First-principles data

When C11H12Cl3NO3 (P-1, triclinic) is calculated with r²SCAN+rVV10 shifted to the HSE06 gap, the refractive index at long wavelengths is 1.68, the electronic permittivity is 2.82, the refractive index at 589 nm is 1.71, the birefringence at long wavelengths is 0.107, the birefringence at 589 nm is 0.117 and the Abbe number is 36.

When Sb2S3O12 (R-3c, rhombohedral) is calculated with r²SCAN shifted to the HSE06 gap, the onset of direct absorption at 1 per μm is 5.14 eV, the calculated onset above band gap is 0.07 eV, the onset of direct absorption at 10 per μm is 5.41 eV, the direct absorption at 589 nm is 0.00 per μm and the efficiency of an ideal solar cell 0.5 μm thick by direct absorption is 0.0 %.